r2SCAN run on Cs₂NaInBr₃Cl₃ in Fmm2 (remark: doubtful: the cell and its end members may not have kept one structure) finished: excess enthalpy over a mechanical mixture of Fm3̄m Cs₂NaInCl₆ and Fm3̄m Cs₂NaInBr₆ = 5.234 meV/atom